{"compound": "trigonal N3ScY2(11-20) surface", "space_group": "P-3m1, No. 164", "system": "slab thickness = 8.4 Å", "method": "HSE06 hybrid DFT", "ionization potential [eV]": 3.2}
{"compound": "cubic AgMgP(110) surface", "space_group": "F-43m, No. 216", "system": "slab thickness = 10.7 Å", "method": "TASK", "ionization potential [eV]": 4.0}
{"compound": "InTe", "system": "V_{Te}^0 center in a sheet, 36 atoms per supercell", "method": "DFT-LDA", "ionization potential [eV]": 5.4}
{"compound": "monoclinic GdNbO4(001) surface", "space_group": "P2/c, No. 13", "system": "slab thickness = 10.6 Å", "method": "GGA-PBEsol", "ionization potential [eV]": 7.1}